Computed values

wurtzite AlN (P63mc), Ca on Al's site next to Ga on Al's site, charge 0, spin 1/2, about C1 symmetry, nucleus: N with 4 Al at 1.86 to 1.91 Å, 2.79 Å from the atom with the most spin by PBEsol on HSE06 geometries → isotropic part of the nitrogen-14 hyperfine tensor 1.84 MHz, ¹⁴N anisotropic hyperfine constant b (A∥ = a + 2b) 3.33 MHz, quadrupolar coupling constant CQ for nitrogen-14 0.09 MHz, Voronoi spin population of the atom 0.062 electrons